DFT results

Calculations on NbCoSi [Pnma] with r²SCAN yield a permittivity at 633 nm (ε1) of 6.0 and a permittivity at 633 nm (ε2) of 27. Calculations on V5GeB2 [I4/mcm, No. 140] with r²SCAN yield a permittivity at 633 nm (ε1) of 0.79 and a permittivity at 633 nm (ε2) of 22. Calculations on MnGa2Al6 [P-62m, No. 189] with r²SCAN yield a permittivity at 633 nm (ε1) of -19 and a permittivity at 633 nm (ε2) of 54. With r²SCAN, we obtain for Mn2FeAuN [P4/mmm, No. 123] a permittivity at 633 nm (ε1) of 5.7 and a permittivity at 633 nm (ε2) of 18.